First-principles data

At the scalar-relativistic ωB97M-V level, an isolated pair of neutral Si and Mn atoms (lowest electronic state found, relative to the separate atoms) (remark: not checked against measurements) shows an E_int at R = 0.45 Å of 977.6 eV, an E_int at R = 0.5 Å of 724.6 eV, an E_int at R = 0.6 Å of 425.7 eV, an E_int at R = 0.7 Å of 265.6 eV, an E_int at R = 0.8 Å of 163.8 eV and an E_int at R = 0.9 Å of 99.17 eV.

At the r2SCAN+rVV10 level, the tetragonal P42/nmc phase of ZrO₂ with Ta substituting on 12.5% of the cation sublattice, charge-balanced by vacancies on 3.12% of the cation sites (fully relaxed, single Zr₂₇Ta₄O₆₄ SQS) (remark: the tetragonal cell is distorted, and is tetragonal only on average) shows a density of 6.529 g/cm^3 and an effective phonon frequency of the polar modes of 220 cm⁻¹.

At the r2SCAN ΔSCF on r2SCAN+rVV10 geometries level, a C atom (in C6H16NSi; bonded to 3 H and C; one of 4 alike) of reacted SiH3(NiPr2) (split into C6H16NSi (on Mo) and H (on Mo)) on clean Mo(110) (surface concentration Γ = 0.89 nm⁻²) (remark: not checked against measurements; other products may be lower; a charge-transfer final state, so the main line may lie higher) shows a chemical shift of the carbon 1s binding energy relative to C with 3 H and one C as neighbours in SiH₃(NiPr₂) vapour after adding the work function of the surface without adsorbate of -1.07 eV and a final-state contribution ΔE_final to the C 1s BE shift from C bonded to 3 H and C in gaseous SiH₃(NiPr₂) (vacuum-referenced by adding the adsorbate-free surface's work function) of -1.69 eV.

According to r2SCAN-D4//PBE0-D3(BJ), the gas-phase reaction Ti(NMe2)3(NEt2) → Ti(NMe2)3 + NEt2 (remark: not checked against measurements) has a BDE_298 of 317.6 kJ mol⁻¹.

At the r2SCAN ΔSCF on r2SCAN+rVV10 geometries level, a surface O atom (bonded to H and Si, and to Ir of the adsorbate; level with the adsorbate-free surface's top heavy atom) beside the adsorbed product of the step O-H* + Ir(EtCp)(cod) → O-Ir(cod)* + EtCpH (cod = 1,5-cyclooctadiene) on α-cristobalite SiO₂(101) with 4.9 Q³ silanols/nm² (surface concentration Γ = 0.61 nm⁻²) (remark: its lab check passed, but had no case like this; the product may have lower forms) shows an O 1s binding energy (referenced to the vacuum level of the adsorbate-free surface, calibrated to one measured line) of 539.43 eV, an EB(O 1s) − EB(substrate O 1s) of 1.46 eV, an O 1s BE shift from the substrate line (initial-state part only) of 1.43 eV and a final-state (screening) contribution to the O 1s binding energy shift from the substrate line of 0.03 eV.

At the r2SCAN ΔSCF level, a Hf atom (bonded to 6 O at 2.06 to 2.33 Å and 1 N at 2.44 Å; 3.4 Å from the defect's centre; 3.4 Å into the amorphous HfO2 from the electrode's outer plane) at C on O's site (in the electrode's outer plane) in a stack of amorphous HfO2 between TiN(001) electrodes with 5.2 more O per nm² (remark: atoms' shifts narrowly missed their lab check; one small model of the interface; the stack has a lower, rebuilt form; includes a wider rearrangement of the stack; atoms move off their sites; the frozen core made Hf's shifts 21% too large in test molecules) shows an EB(Hf 4f, with defect) − EB(Hf 4f, same atom without defect) of -0.09 eV.

At the r2SCAN level, an O atom (bonded to 2 In, 1 Ga and 1 Zn; 3.51 Å from the defect) at interstitial H (charge -1; as a hydroxyl; nearest metals Ga at 2.6 Å, Zn at 2.6 Å, Zn at 2.8 Å, In at 2.9 Å and In at 3.1 Å) in amorphous InGaZnO₄ (remark: not checked against measurements; a learned potential made the glass; metals trap two of the electrons, and in HSE06 such forms are almost never as stable as charge +1; without the cell's charged background, about 0.2 eV higher per unit of positive charge; with the core hole its sign may differ) shows an initial-state ΔBE(O 1s) vs. the O mean in the defect-free film of 0.33 eV and an initial-state ΔBE(O 1s) vs. the same atom without the defect of -0.05 eV.

At the r2SCAN+rVV10 level, polar Pca2₁ ZrO₂ containing Y on 6.25% of cation sites together with compensating O-site vacancies on 1.56% of O sites (εxx = εyy = -1% referred to the polar phase's (111) plane, this phase's own lowest-energy orientation, one SQS realization, Zr₃₀Y₂O₆₃) (remark: not checked against measurements) shows a relative energy with respect to the ferroelectric Pca2_1 film of -0.2 meV per formula unit.

At the r2SCAN-D4/SMD//B3LYP-D4 level, the aqueous cleavage of the In-O bond of In(OH)2(H2O)-OZn(OH)(H2O)2 (a cluster model of an oxide of In, Ga, Zn or Sn, such as IGZO or ITO) by HF2⁻ (3 additional explicit H₂O, etchant at 1 mol L⁻¹, path starting with binding of the new group at the metal center) (remark: this method missed its lab check; includes the metal's uptake of water; the metal may hold too few waters; forms with a further bridge, which can be much lower, were left out) shows a G_rel of intermediate 3 (bond intact, new non-H2O ligand on metal, zero at separated reactants, 25 °C) of -37.8 kJ mol⁻¹, a ΔG(TS4) vs. separated reactants (In–O cleavage, 25 °C) of -28.9 kJ mol⁻¹ and a Gibbs energy ΔG of the post-reactive complex relative to the reactants at infinite separation (25 °C) of -37.2 kJ mol⁻¹.

At the detailed balance with unit sticking on optB88-vdW//rev-vdW-DF2 level, CH4 adsorbed on Ni-terminated δ-Ni2Si(100) (axes b < a < c) (remark: the same calculation in rev-vdW-DF2 missed its lab check on binding energies) shows a log10 k_des (s⁻¹) at 200 °C of 11.2, a log10 k_des (s⁻¹) at 300 °C of 11.5 and a log10 k_des (s⁻¹) at 400 °C of 11.7.

At the CCSD(T)//ωB97X-D3(BJ) level, the gas-phase ion-pair formation e⁻ + AsH2(NEtMe) → AsH(NEtMe)⁺ + H⁻ + e⁻ (remark: not checked against measurements) shows a thermochemical threshold at 0 K of 8.69 eV.

At the r2SCAN+rVV10 level, an F atom (bonded to Si of the surface) of reacted HF (split into F (on Si) and H (on N)) on pristine (101̄0) facet of β-phase Si₃N₄ (surface concentration Γ = 0.76 nm⁻²) (remark: other products may be lower) shows an adsorbate–surface F–Si bond length of 1.58 Å and a vertical distance above the highest heavy atom of the adsorbate-free surface of 2.0 Å.

According to ωB97M(2)//PBE0-D3(BJ), the gas-phase reaction LaH3 + H2O → LaH2(OH) + H2 (remark: not checked against measurements) has a 298 K reaction enthalpy of -188.9 kJ mol⁻¹.

At the ωB97M-V//ωB97X-D3(BJ) level, Cl atom loss from gas-phase RuFCl₂⁻ to give RuFCl⁻ (remark: not checked against measurements) shows a ΔE_diss(0 K) of 3.56 eV.

At the ωB97X-D3(BJ) level, gaseous ZnI2⁻ (doublet, anion of: zinc diiodide) shows a Hirshfeld charge of the zinc atom of 0.01 e, a net charge on each I atom from Hirshfeld population analysis of -0.51 e, a Zn Hirshfeld spin population of 0.71 and a Hirshfeld spin population on each I atom of 0.14.

According to r2SCAN on r2SCAN+rVV10 geometries, intact adsorbed TaCl5 on Ir(111), with a quarter layer of O in fcc hollows (2×2) (coverage 0.98 per nm²) (remark: at best metastable, as a reacted form is lower; a bond of the surface opens) has a Φ (with adsorbate) of 6.41 eV.

According to r2SCAN ΔSCF on r2SCAN+rVV10 geometries, a Cl atom (in Cl2Si; bonded to Si; one of 2 alike) of reacted SiCl4 (split into Cl2Si (on O) and 2 × Cl (on Al)) on Al₂O₃ (amorphous, bare surface) (surface concentration Γ = 0.90 nm⁻²) (remark: not checked against measurements; one small patch, and a learned potential made the glass; other products may be lower) has a ΔBE(Cl 2p3/2) vs. Cl bonded to Si in SiCl₄(g) of -0.20 eV, an initial-state contribution to the Cl 2p3/2 core-level shift relative to Cl bonded to Si in gas-phase SiCl₄ of 0.50 eV and a final-state relaxation contribution to the Cl 2p3/2 chemical shift from chlorine bonded to silicon in the free SiCl₄ molecule of -0.70 eV.

At the PBEsol level, a-Ru₆₅P₃₅ (formed by rapid cooling of the melt) (remark: a learned potential made the glass) shows a g(EF) of 0.71 states/(eV atom).

At the transition-state theory on optB88-vdW//r2SCAN+rVV10 (no better than guessing on published processes) level, the initial uptake of (diisopropylamino)silane after the inhibitor (dimethylamino)trimethylsilane (100 Pa; a layer with a one-molecule gap in each cell wherever it stays) on clean Ru(0001) vs. a-Si₃N₄, σ(NH₂) = 4.3 nm⁻², σ(NH) = 4.3 nm⁻² (10 Pa precursor partial pressure) (remark: r2SCAN+rVV10 missed its lab check on sticking probabilities; first steps on ideal surfaces, not a film's selectivity; one patch of a glass that a learned potential made; the slab has a lower form; this approach missed its lab check on selectivity; uptake on Ru(0001) may be too high; uptake on Si3N4 may be too low) shows a log10 of the uptake selectivity for Ru(0001) over Si₃N₄ (ratio of rates) at 150 °C of 11.4, a log10 of the uptake selectivity for Ru(0001) over Si₃N₄ (ratio of rates) at 250 °C of 10.4 and a log10 of the uptake selectivity for Ru(0001) over Si₃N₄ (ratio of rates) at 350 °C of 9.8.

According to r2SCAN with HSE06 band edges, rhodium on the lanthanum site in hexagonal La₂O₃ (chemical potentials referenced to the elemental phases) (remark: not checked against measurements) has an E_form (EF at midgap) of 8.22 eV and a defect charge state q (EF at midgap) of -1 e.

At the PBEsol + Landauer transport level, the fcc Al(111) / Si-terminated fluorite CoSi2(111) junction (bottom-up sequence, lattice matching 7:4 (surface cells), largest strain 0.3%, in-plane rotation of close-packed rows 19° per successive crystal) (remark: the same calculation in r2SCAN missed its lab check on sharp joins of pure metals; an idealized interface) shows an area-specific resistance of 1.60 fΩ m², an average reflection probability R for electrons incident from the lower Al side of 73.0 %, a mean electron reflection probability, upper CoSi₂ side of 53.1 % and an areal Landauer conductance of 0.3930 ×10¹⁵ S/m².

According to ωB97M-V/SMD//B3LYP-D4 with no outer waters, the aqueous conversion of [Cd(NH2OH)(H2O)5]²⁺ (octahedral, singlet, ligand bound by 1 amine N, protonated at O on N) to [Cd(NH2OH)(H2O)6]²⁺ (pentagonal bipyramidal, singlet, ligand bound by 1 amine N, protonated at O on N) (balanced by liquid water; ligand, in any protonation state: hydroxylamine) (remark: not checked against measurements) has a standard Gibbs energy change at 25 °C of 10.6 kJ mol⁻¹.

According to harmonic transition-state theory on RPBE//rev-vdW-DF2, RuCl(CO)₂(ads) → Ru(CO)₂(ads) + Cl(ads) on the Ru(0001) surface has a 200 °C forward rate constant, log10(k/s⁻¹) of 11.6, a 300 °C forward rate constant, log10(k/s⁻¹) of 11.8, a 400 °C forward rate constant, log10(k/s⁻¹) of 11.9 and a log10 of the reverse reaction rate per site in s⁻¹ at unit coverages and 300 °C of 11.4.

According to r2SCAN-D4//ωB97X-D3(BJ), the gas-phase dissociation n-C6H14 → nPr + nPr (parent molecule: hexane) (remark: not checked against measurements) has a bond dissociation energy D_0 of 3.32 eV.